First-principles data

According to HSEsol, Mg3CdS4 in R-3m has a net spin moment of 0.00 Bohr magnetons per atom. At the r²SCAN level, PdTe5 in P-3m1 shows a net spin moment of 0.00 Bohr magnetons per atom. At the r²SCAN+U level, LiV(HPO₄)(PO₄) in Pc (remark: the magnetic order is undecided) shows a net spin moment of 0.08 Bohr magnetons per atom. At the r²SCAN level, LaTa₄O₁₂ in Im-3m (remark: the magnetic order is undecided) shows a net spin moment of 0.06 Bohr magnetons per atom. According to HSE06, Y₂Cu₂Se in R-3m has a net spin moment of 0.00 Bohr magnetons per atom. At the r²SCAN+U level, WSi2O6 in C2/c (remark: the magnetic order is undecided) shows a net spin moment of 0.22 Bohr magnetons per atom. At the r²SCAN+rVV10 level, AcGaN in P4/nmm shows a net spin moment of 0.00 Bohr magnetons per atom. According to r²SCAN+rVV10, ZrTiTe4 in P2/m has a net spin moment of 0.00 Bohr magnetons per atom. At the r²SCAN level, Ti₂MoPb in P4/mmm shows a net spin moment of 0.00 Bohr magnetons per atom. At the rev-vdW-DF2 level, InAsS in Pnma shows a net spin moment of 0.00 Bohr magnetons per atom. According to r²SCAN, GaTa₃O₉ in Pmc2₁ has a net spin moment of 0.00 Bohr magnetons per atom. According to r²SCAN+U, perovskite TlCrO₃ has a net spin moment of 0.00 Bohr magnetons per atom. According to r²SCAN, TbCr₆Ge₆ in Amm2 (remark: 4f moments left out) has a net spin moment of 0.00 Bohr magnetons per atom. At the GGA-PBEsol level, rock-salt ScSe in Fm-3m shows a net spin moment of 0.00 Bohr magnetons per atom. According to r²SCAN+U, trirutile Cr₂TeO₆ has a net spin moment of 0.00 Bohr magnetons per atom. According to HSE06, GaSbO3 in P21/c has a net spin moment of 0.00 Bohr magnetons per atom.